- amorphous In-Zn oxide (In:Zn = 1:5), Zn atom (bonded to 4 O at 1.96 to 2.01 Å), defect-free, quenched sample 6: r2SCAN (remark: such values missed their lab check; a learned potential made the glass) quadrupole coupling C_Q of ⁶⁷Zn 14.2 MHz, field-gradient asymmetry η 0.52
- amorphous InGaZnO4 (cooled at 3 K/ps), Zn atom (bonded to 4 O; 3.73 Å from the defect) at an O vacancy with one H 3.7 Å away (charge -1; as H on metal; the missing O was bonded to 1 In, 1 Ga and 2 Zn; the metals nearest to the vacant site are Ga at 1.2 Å, Ga at 1.7 Å, Ga at 2.8 Å, Zn at 3.0 Å and In at 3.3 Å): r2SCAN (remark: such values missed their lab check; a learned potential made the glass; it may ionize in a larger cell; metals trap two of the electrons, and in HSE06 such forms are almost never as stable as charge +1) quadrupole coupling C_Q of ⁶⁷Zn -21.6 MHz, field-gradient asymmetry η 0.61
- amorphous In-Ga-Zn oxide (In:Ga:Zn = 5:1:3), Zn atom (bonded to 5 O at 2.01 to 2.27 Å), defect-free, quenched sample 6: HSE06 on r2SCAN geometries (remark: such values missed their lab check; a learned potential made the glass) quadrupole coupling C_Q of ⁶⁷Zn 11.5 MHz
- amorphous phase of In-Ga-Zn-O with 1:1:4 cation stoichiometry, Zn atom (bonded to 4 O at 1.88 to 2.04 Å), quenched structure 5, no defects: HSE06 on r2SCAN geometries (remark: such values missed their lab check; a learned potential made the glass) quadrupole coupling C_Q of ⁶⁷Zn -26.7 MHz
- amorphous GaZnO_x (Ga/Zn = 1/2), Zn atom (bonded to 4 O; 3.63 Å from the defect) at interstitial H (charge -1; as H on metal; nearest metals Ga at 1.6 Å, Ga at 2.4 Å, Zn at 3.0 Å, Zn at 3.2 Å and Zn at 3.3 Å): HSE06 on r2SCAN geometries (remark: such values missed their lab check; a learned potential made the glass; usually not the lowest form at this charge; includes a lasting rearrangement of the glass) quadrupole coupling C_Q of ⁶⁷Zn 33.4 MHz
- amorphous In-Ga-Zn oxide (In:Ga:Zn = 1:3:6), Zn atom (bonded to 4 O at 1.90 to 2.07 Å), defect-free, quenched sample 8: r2SCAN (remark: such values missed their lab check; a learned potential made the glass) quadrupole coupling C_Q of ⁶⁷Zn -25.9 MHz, field-gradient asymmetry η 0.59
- amorphous GaZnO_x (Ga/Zn = 1/5), Zn atom (bonded to 5 O; to 4 O without the defect; 3.57 Å from the defect) at an O vacancy (charge 0; the missing O was bonded to 1 Ga and 2 Zn; nearest metals Zn at 1.6 Å, Zn at 1.6 Å, Ga at 1.6 Å, Zn at 3.2 Å and Zn at 3.4 Å): HSE06 on r2SCAN geometries (remark: such values missed their lab check; a learned potential made the glass) quadrupole coupling C_Q of ⁶⁷Zn -22.6 MHz
- amorphous phase of In-Ga-Zn-O with 2:1:1 cation stoichiometry, Zn atom (bonded to 4 O; 3.37 Å from the defect) at an O vacancy holding one H (charge +1; as H on metal; the missing O was bonded to 3 In and 1 Zn; nearest metals In at 2.0 Å, Zn at 2.0 Å, In at 2.3 Å, In at 2.4 Å and Ga at 3.2 Å): HSE06 on r2SCAN geometries (remark: such values missed their lab check; a learned potential made the glass) quadrupole coupling C_Q of ⁶⁷Zn -30.6 MHz
- amorphous phase of In-Ga-Zn-O with 2:1:3 cation stoichiometry, Zn atom (bonded to 4 O; 3.54 Å from the defect) at an O vacancy (charge +2; the missing O was bonded to 2 Ga and 2 Zn; nearest metals Ga at 2.1 Å, Zn at 2.2 Å, Zn at 2.4 Å, Ga at 2.4 Å and Zn at 3.2 Å): r2SCAN (remark: such values missed their lab check; a learned potential made the glass) quadrupole coupling C_Q of ⁶⁷Zn -26.4 MHz, field-gradient asymmetry η 0.77
- amorphous InZnO_x (In/Zn = 2/1), Zn atom (bonded to 4 O; 3.88 Å from the defect) at interstitial H (charge -1; as a hydroxyl; nearest metals In at 2.4 Å, In at 2.7 Å, In at 2.7 Å, In at 3.3 Å and In at 3.4 Å): r2SCAN (remark: such values missed their lab check; a learned potential made the glass; it may ionize in a larger cell; metals trap two of the electrons, and in HSE06 such forms are almost never as stable as charge +1) quadrupole coupling C_Q of ⁶⁷Zn 18.7 MHz, field-gradient asymmetry η 0.77
- amorphous InZnO_x (In/Zn = 1/1), Zn atom (bonded to 4 O at 1.92 to 2.02 Å) (the higher in coupling of 2 such), quenched structure 7, no defects: r2SCAN (remark: such values missed their lab check; a learned potential made the glass) quadrupole coupling C_Q of ⁶⁷Zn 24.7 MHz, field-gradient asymmetry η 0.55
- amorphous InZnO_x (In/Zn = 1/3), Zn atom (bonded to 5 O at 1.93 to 2.22 Å), quenched structure 5, no defects: r2SCAN (remark: such values missed their lab check; a learned potential made the glass) quadrupole coupling C_Q of ⁶⁷Zn 15.8 MHz, field-gradient asymmetry η 0.50
- amorphous phase of In-Ga-Zn-O with 3:1:1 cation stoichiometry, Zn atom (bonded to 4 O; 3.94 Å from the defect) at an O vacancy with one H 4.0 Å away (charge -1; as H on metal; the missing O was bonded to 2 In and 2 Zn; the metals nearest to the vacant site are Ga at 1.6 Å, In at 1.6 Å, Zn at 2.1 Å, Ga at 3.2 Å and Zn at 3.4 Å): LAK on r2SCAN geometries (remark: such values missed their lab check; a learned potential made the glass; it may ionize in a larger cell; metals trap two of the electrons, and in HSE06 such forms are almost never as stable as charge +1; the sign means little, as η is near 1) quadrupole coupling C_Q of ⁶⁷Zn -12.7 MHz
- amorphous phase of In-Ga-Zn-O with 3:2:1 cation stoichiometry, Zn atom (bonded to 4 O; 3.04 Å from the defect) at interstitial H (charge -1; as a hydroxyl; nearest metals Ga at 2.5 Å, In at 2.6 Å, Zn at 2.6 Å, Zn at 3.0 Å and In at 3.1 Å): HSE06 on r2SCAN geometries (remark: such values missed their lab check; a learned potential made the glass; it may ionize in a larger cell; metals trap two of the electrons, and in HSE06 such forms are almost never as stable as charge +1; includes a lasting rearrangement of the glass) quadrupole coupling C_Q of ⁶⁷Zn 25.6 MHz
- amorphous phase of In-Ga-Zn-O with 1:1:2 cation stoichiometry, Zn atom (bonded to 3 O and 1 H; to 4 O without the defect; 1.89 Å from the defect) at an O vacancy with one H 3.4 Å away (charge -1; as H on metal; the missing O was bonded to 1 Ga and 3 Zn; the metals nearest to the vacant site are Zn at 1.5 Å, Ga at 1.6 Å, Zn at 2.8 Å, Zn at 3.3 Å and Zn at 3.4 Å): r2SCAN (remark: such values missed their lab check; a learned potential made the glass; metals trap two of the electrons, and in HSE06 such forms are almost never as stable as charge +1) quadrupole coupling C_Q of ⁶⁷Zn 29.3 MHz, field-gradient asymmetry η 0.25
- amorphous GaZnO_x (Ga/Zn = 1/1), Zn atom (bonded to 4 O and 1 H; to 4 O without the defect; 2.21 Å from the defect) at an O vacancy holding one H (charge +1; as H on metal; the missing O was bonded to 2 Ga and 1 Zn; nearest metals Ga at 1.8 Å, Ga at 1.9 Å, Zn at 2.6 Å, Zn at 2.9 Å and Ga at 3.3 Å): r2SCAN (remark: such values missed their lab check; a learned potential made the glass) quadrupole coupling C_Q of ⁶⁷Zn 17.6 MHz, field-gradient asymmetry η 0.78
- amorphous phase of In-Ga-Zn-O with 5:1:6 cation stoichiometry, Zn atom (bonded to 5 O; to 4 O without the defect; 2.43 Å from the defect) at an O vacancy holding one H (charge -1; as H on metal; the missing O was bonded to 4 In; nearest metals In at 1.5 Å, In at 2.1 Å, In at 2.2 Å, In at 2.5 Å and Zn at 3.7 Å): r2SCAN (remark: such values missed their lab check; a learned potential made the glass; it may ionize in a larger cell; metals trap two of the electrons, and in HSE06 such forms are almost never as stable as charge +1) quadrupole coupling C_Q of ⁶⁷Zn -23.7 MHz, field-gradient asymmetry η 0.66
- amorphous In-Zn oxide (In:Zn = 5:1), Zn atom (bonded to 3 O; to 4 O without the defect; 2.30 Å from the defect) at interstitial H (charge -1; as a hydroxyl; nearest metals Zn at 2.3 Å, Zn at 2.6 Å, In at 2.7 Å, In at 2.7 Å and In at 3.0 Å): LAK on r2SCAN geometries (remark: such values missed their lab check; a learned potential made the glass; it may ionize in a larger cell; metals trap two of the electrons, and in HSE06 such forms are almost never as stable as charge +1; includes a lasting rearrangement of the glass) quadrupole coupling C_Q of ⁶⁷Zn 23.1 MHz
- amorphous phase of In-Ga-Zn-O with 1:4:1 cation stoichiometry, Zn atom (bonded to 4 O; 3.87 Å from the defect) at an O vacancy (charge 0; the missing O was bonded to 1 In and 2 Ga; nearest metals In at 1.2 Å, Ga at 1.6 Å, Ga at 3.2 Å, Ga at 3.3 Å and Ga at 3.4 Å): HSE06 on r2SCAN geometries (remark: such values missed their lab check; a learned potential made the glass; includes a lasting rearrangement of the glass) quadrupole coupling C_Q of ⁶⁷Zn 28.5 MHz
- amorphous InZnO_x (In/Zn = 1/2), Zn atom (bonded to 3 O and 1 H; to 4 O without the defect; 1.73 Å from the defect) at an O vacancy with one H 3.9 Å away (charge -1; as H on metal; the missing O was bonded to 1 In and 3 Zn; the metals nearest to the vacant site are In at 1.7 Å, Zn at 1.8 Å, In at 2.4 Å, In at 2.5 Å and Zn at 3.2 Å): r2SCAN (remark: such values missed their lab check; a learned potential made the glass; it may ionize in a larger cell; metals trap two of the electrons, and in HSE06 such forms are almost never as stable as charge +1; includes a lasting rearrangement of the glass) quadrupole coupling C_Q of ⁶⁷Zn 19.2 MHz, field-gradient asymmetry η 0.54
- amorphous phase of In-Ga-Zn-O with 2:1:2 cation stoichiometry, Zn atom (bonded to 3 O and 1 H; to 4 O without the defect; 1.75 Å from the defect) at an O vacancy holding one H (charge +1; as H on metal; the missing O was bonded to 1 In and 3 Zn; nearest metals Zn at 1.9 Å, Zn at 2.3 Å, Zn at 2.5 Å, In at 2.8 Å and Zn at 3.8 Å): r2SCAN (remark: such values missed their lab check; a learned potential made the glass; the sign means little, as η is near 1) quadrupole coupling C_Q of ⁶⁷Zn 16.2 MHz, field-gradient asymmetry η 0.99
- amorphous phase of In-Ga-Zn-O with 2:3:1 cation stoichiometry, Zn atom (bonded to 4 O; 3.96 Å from the defect) at an O vacancy (charge 0; the missing O was bonded to 3 In and 1 Ga; nearest metals In at 1.7 Å, In at 2.3 Å, Ga at 2.5 Å, Ga at 2.8 Å and In at 2.8 Å): r2SCAN (remark: such values missed their lab check; a learned potential made the glass) quadrupole coupling C_Q of ⁶⁷Zn 22.1 MHz, field-gradient asymmetry η 0.38
- amorphous GaZnO_x (Ga/Zn = 2/1), Zn atom (bonded to 4 O; 2.96 Å from the defect) at interstitial H (charge -1; as H on metal; nearest metals Ga at 1.6 Å, Ga at 2.7 Å, Zn at 2.8 Å, Zn at 3.0 Å and Ga at 3.0 Å): r2SCAN (remark: such values missed their lab check; a learned potential made the glass; usually not the lowest form at this charge; includes a lasting rearrangement of the glass) quadrupole coupling C_Q of ⁶⁷Zn 27.3 MHz, field-gradient asymmetry η 0.24